Calculated properties

WHfCSi (R3m, no. 160) was studied in DFT-PBEsol, where its formation enthalpy equals -0.37 eV atom⁻¹.